Experiment gives Cs2TaCl6 (Fm-3m) a formation enthalpy of -1711 kJ/mol (single crystal, 298 K). According to MACE-MPA-0 (machine-learned potential), Cs₂TaCl₆ (space group P-3m1) has a formation energy of -1.80 eV per atom.
According to PET-OMat-S (machine-learned potential), FeCo₁₅Ni₄ (space group P4/mmm) has a formation energy of 0.01 eV per atom.
At the SevenNet-0 (machine-learned potential) level, Ca2AlGaN2 (space group P4mm) shows a formation energy of -0.77 eV per atom.
According to OFR2, PdPt₄ (space group C2/m) (P = 4 GPa) has a density of states within about 0.2 eV of the Fermi level of 1.800 states/eV per atom.
At the SCAN+rVV10 level, Y₄AsSb₃ (space group Cmmm) (remark: doubtful: it includes the strain energy of another functional's geometry) shows a formation energy of -1.40 eV per atom.
At the DFT (r2SCAN) level, ZrTiIr (space group Imma) (-0.5% (001) biaxial strain) shows a lattice constant a of 5.352 Å, a lattice constant b of 5.486 Å, a lattice constant c of 7.127 Å, a density of 10.52 g/cm³, a mean distance to the nearest neighbour of 2.731 Å and a shortest distance from Ir to its first shell of neighbours of 2.617 Å.
At the PBE0 level, Na₂AlBSe₄ (space group I-4) shows a calculated smallest direct gap of 4.351 eV.
According to DFT (r2SCAN), YScAu₂Sn₂ (space group P3m1) has a volume of 22.5 Å³ per atom.
According to PET-OMAD-S (machine-learned potential), Hf4NbN4 (space group I4/m) (at 20 GPa) has a volume of 11.5 Å³ per atom.
According to rev-vdW-DF2, Hf₃Nb₃Pt₂ (space group Pmm2) (-3% [010] uniaxial strain) has a density of states within about 0.2 eV of the Fermi level of 0.643 states/eV per atom.
At the SevenNet-l3i5 (machine-learned potential) level, CrPt₁₂ (space group Im-3) (remark: not the ground state) shows a shear modulus (Hill average) of 70.41 GPa, a Young's modulus (Hill average) of 188.0 GPa, an elastic constant C11 of 291.2 GPa, an elastic constant C12 of 139.0 GPa, an elastic constant C44 of 66.86 GPa and a Poisson's ratio (Hill average) of 0.335.
According to DFT (r2SCAN), Sr₃LaRuZnO₈ (space group Amm2) (-1.6% (100) biaxial strain) has a longest distance from O to its first shell of neighbours of 2.351 Å and a strain normal to the (100) plane of 1.483 %.
According to MACE-MPA-0 (machine-learned potential), AuAlTi₂O₆ (space group P4/mmm) (remark: without LO-TO splitting) has a highest zone-center phonon frequency of 831 cm⁻¹.
According to hybrid DFT (HSE06), Cu₂CrSe₄ (space group Aem2) has a calculated band gap of 0.00 eV.
At the DFT (PBEsol) level, WRu3CoSi5 (space group P4mm) (+2.4% biaxial strain in the (001) plane) shows a density of states within about 0.2 eV of the Fermi level of 0.486 states/eV per atom, an energy relative to the unstrained cell of 19.55 meV/atom and a mean in-plane stress, positive in tension of 10.44 GPa.
According to DFT (PBEsol), Mg₃Hg₂Se₅ (space group R3m) has a calculated smallest direct gap of 0.172 eV.
According to DFT-LDA, RbBrF (space group I4/mmm) (remark: doubtful: it includes the strain energy of another functional's geometry) has a formation energy of -2.06 eV per atom.
According to optB88-vdW, Sb₄As₂SeS₂ (space group P-1) (C2/m-type ordering) has a calculated band gap of 0.00 eV.
According to DFT (PBEsol), YCu₂AlGa (space group I4mm) (P = 10 GPa) has a volume of 15.5 Å³ per atom.
At the PET-OMAD-S (machine-learned potential) level, Cu₂SiSe₃ (space group Cm) (50% unlike-species pairs, Cm ordering) shows a transverse speed of sound in a polycrystal of 1.874 km/s and an elastic Debye temperature of 230.0 K.
According to SevenNet-l3i5 (machine-learned potential), IrPt₂Cu₃ (space group Pmmm) has a formation energy of -0.07 eV per atom.
According to SOGGA, TaRuCoAl₉ (space group R3) has a density of states within about 0.4 eV of the Fermi level of 0.549 states/eV per atom, a spin polarisation near the Fermi level of -23.04 % and a largest spin moment on one atom of 1.069 μB.
At the rev-vdW-DF2 level, HfSn₂Te₆ (space group C2/m) (-0.5% [001] uniaxial strain) (remark: doubtful) shows a density of states within about 0.2 eV of the Fermi level of 0.634 states/eV per atom.
According to DFT (r2SCAN), Zr₂Co₂Li (space group Immm) (-1% [010] uniaxial strain) has a reflectance at 589 nm of 55.01 %, a refractive index at 589 nm of 3.298, an extinction coefficient at 589 nm of 3.294, a refractive index at 193 nm of 0.859 and an extinction coefficient at 193 nm of 2.263.